Calculated properties

Q: What does PBEsol ΔSCF on r²SCAN+rVV10 geometries give for an In atom (bonded to 3 C, and to N of the surface) of intact adsorbed InMe3 on β-Si₃N₄(101̄0) termination carrying 4.5 NH₂ + 4.5 NH per nm² (coverage = 0.76/nm2) (remark: its lab check passed, but had no case like this; its calibration, in a metal, may not carry over)?
A: The binding energy E_b of the indium 3d5/2 level with respect to the vacuum level of the surface without adsorbates (calibrated to one measured line) is 447.99 eV.

Q: What does HSE06 ΔSCF on r²SCAN+rVV10 geometries give for a surface In atom (bonded to 3 P, and to N of the adsorbate; 0.4 Å below the adsorbate-free surface's top heavy atom; one of 2 alike) beside intact adsorbed Hf(NMe2)4 on bare InP(110) (coverage 0.68 per nm²) (remark: its lab check passed, but had no case like this; its calibration, in a metal, may not carry over)?
A: The binding energy E_b of the indium 3d5/2 level with respect to the vacuum level of the surface without adsorbates (calibrated to one measured line) is 449.13 eV.

Q: What does r²SCAN ΔSCF on r²SCAN+rVV10 geometries give for a surface In atom (bonded to 5 O; 1.5 Å below the adsorbate-free surface's top heavy atom) beside the adsorbed product of the step O-GaEt2* + H2O → O-GaEt(OH)* + C2H6 (earlier: GaEt3 binds at O-H and loses Et as C2H6) on surface-hydroxylated bixbyite-structured In₂O₃(111) bearing 3.4 bridge-bonded OH per nm² (coverage = 0.56/nm2) (remark: its lab check passed, but had no case like this; its calibration, in a metal, may not carry over; the product may have lower forms)?
A: The binding energy E_b of the indium 3d5/2 level with respect to the vacuum level of the surface without adsorbates (calibrated to one measured line) is 448.76 eV.